Computed values

Within PET-OMAD-S+D3(BJ) (machine-learned potential), hafnium tungstate (space group P-3m1, No. 164) is found to have a stiffness matrix element C11 of 100.8 GPa, a stiffness matrix element C12 of 90.80 GPa, a stiffness matrix element C13 of 27.91 GPa, a stiffness matrix element C33 of 24.44 GPa and a stiffness matrix element C44 of 3.47 GPa. Within DFT-PBEsol, dicalcium stannate (space group I4/mmm, No. 139) (under 16 GPa) (remark: doubtful: two programs disagree under PBEsol) is found to have a stiffness matrix element C11 of 371.1 GPa, a Voigt-Reuss-Hill Poisson ratio ν_VRH of 0.314 and a longitudinal sound velocity v_l (polycrystalline) of 7.861 km s⁻¹. Nb2Ag (space group I4/mmm) was studied in MACE-MPA-0 (machine-learned potential), where its stiffness matrix element C11 equals 273.5 GPa, its stiffness matrix element C12 equals 118.2 GPa, its stiffness matrix element C13 equals 102.0 GPa, its stiffness matrix element C33 equals 195.9 GPa and its stiffness matrix element C44 equals 70.12 GPa. Within PET-OMat-S+D3(BJ) (machine-learned potential), molybdenum(VI) fluoride (space group Im-3m, No. 229) (under 6 GPa) is found to have a stiffness matrix element C11 of 144.8 GPa, a stiffness matrix element C12 of 11.17 GPa and a stiffness matrix element C44 of -11.63 GPa.